one Al atom on free-standing monolayer 1H-WSe2 with O in place of one Se of the upper face was studied in HSE06+rVV10 on r²SCAN+rVV10 geometries (remark: not checked against measurements), where its crossing barrier from the upper face to the lower face, with the landed adatom as initial state equals 3.05 eV and its energy barrier for penetration through the sheet from below, measured from the landing site equals 2.17 eV.
Within r²SCAN+rVV10, initially bare α-Al2O3(0001), after replacing 2.9 O per nm² by 2 Br each (1.37 nm² cell) (remark: a rebuilt layer, which a real surface needn't reach) is found to have a broken back-bond count per simulation cell of 1.
Within PBE0-D3(BJ)//ωB97X-D3(BJ), the gas-phase dissociative electron attachment e⁻ + n-C3F7OCH3 → CF3CF2CF2OCH2⁻ + H (parent molecule: heptafluoropropyl methyl ether) (remark: not checked against measurements) is found to have a minimum energy thermochemically required for the reaction at 0 K of 3.23 eV.
t-PbTiO3(001) (space group P4mm) between Co-terminated CoAl(001) electrodes in short circuit (17 cation planes thick, ending in PbO, CsCl-type CoAl strained to fit the film, abrupt single-domain model) was studied in r²SCAN+rVV10 (remark: not checked against measurements), where its out-of-plane strain εzz in the middle of the film (vs. bulk at the same in-plane lattice constants) equals -1.0 % and its average out-of-plane polar cation–anion displacement in the bulk equals 0.41 angstrom.
Within HSE06, a Ru atom occupying a Zn lattice site in B4 zinc monoxide (charge +1, spin 5/2, about C3v symmetry, nucleus: O with 4 Zn at 1.97 to 2.01 Å, 3.19 Å from the atom with the most spin) is found to have an isotropic hyperfine interaction with the oxygen-17 nucleus of -0.48 MHz, a ¹⁷O anisotropic hfi parameter (A∥ − a)/2 of -0.41 MHz, an e²qQ/h for ¹⁷O of 0.24 MHz, an asymmetry of the EFG tensor of 0.00, a net spin within the atom's Voronoi cell of 0.007 electrons and a p-projected spin magnetization within the atom's PAW sphere of 0.002 electrons.
the adsorbate cyclo[C(CH2CH3)CH2CH2CH2CH2] on a NiAl(110) slab with Al and Ni both in the terminating layer was studied in RPBE//rev-vdW-DF2 (remark: the same calculation in rev-vdW-DF2 missed its lab check), where its energy of formation from CH4(g) and H2(g) equals 7.42 eV.
Within PBEsol + defect scattering theory, Ru on Co's site in CoSi (space group P213) (remark: not checked against measurements; only the initial slope, as a whole at.% may add far less) is found to have a Δρ0/c in the dilute limit of 350 μΩ cm per at.%.
Within ωB97M-V//PBE0-D3(BJ), the gas-phase reaction W(NtBu)2(OiPr)2 → W(NtBu)2(OiPr) + OiPr (remark: not checked against measurements) is found to have a bond dissociation enthalpy, ΔH_298 of 423.9 kJ mol⁻¹, a Gibbs free energy of reaction at 298 K and 1 bar of 359 kJ mol⁻¹, a Gibbs free energy of reaction at 500 K and 1 bar of 313 kJ mol⁻¹ and a Gibbs free energy of reaction at 700 K and 1 bar of 267 kJ mol⁻¹.